Computed values

compound & space group & system & theory & remark & enthalpy relative to the Cm structure [meV/atom] \\
\hline
CuZnO2 & R-3m & at 12 GPa & DFT-PBE & doubtful: it includes the strain energy of another functional's geometry & -101.2 \\